formula	space group	method	remark	mixing enthalpy with respect to Pm-3m SrTiO3 and Pm-3m SrHfO3 [meV per atom]
Sr2HfTiO6	Fm-3m	vdW-DF-C09	doubtful: the cell and its end members may not have kept one structure	4.935